Calculated properties

r²SCAN predicts that Zr2Pt3PdSi4 in P-4m2 has a DOS near EF (about ±0.4 eV) of 0.356 states/eV per atom.
GGA-PBEsol gives AgAl5 in P3m1 a DOS near EF (about ±0.4 eV) of 0.374 states/eV per atom.